DFT results

Pt(111) (clean surface), O atom (in C5MoO5; bonded to C; O-C 1.16 Å; one of 3 alike) of reacted Mo(CO)6 (split into C5MoO5 (on Pt) and CO (on Pt)), coverage 0.94 per nm²
functional: r²SCAN+rVV10
remark: other products may be lower
height z (z = 0 at the top heavy atom of the adsorbate-free surface): 3.1 Å

hydroxylated (-111) surface of monoclinic ZrO2 with 4.5 bridging OH groups per nm², Cl atom (in Cl3Ti; bonded to Ti, and to Zr of the surface; Cl-Ti 2.36 Å, Cl-surface Zr 2.72 Å) of the adsorbed product of the step O-H* + TiCl4 → O-TiCl3* + HCl, coverage 0.75 per nm²
functional: r²SCAN+rVV10
remark: the product may have lower forms
height z (z = 0 at the top heavy atom of the adsorbate-free surface): 0.9 Å

amorphous HfO2 with 6.7 F per nm², F atom (bonded to Cl; F-Cl 1.70 Å) of intact adsorbed ClF3, coverage 0.84 per nm²
functional: r²SCAN+rVV10
remark: one small patch, and a learned potential made the glass; the surface is metastable, as it has a lower form; partly dissociated, with a bond stretched by over 18%; at best metastable, as a reacted form is lower
height z (z = 0 at the top heavy atom of the adsorbate-free surface): 0.8 Å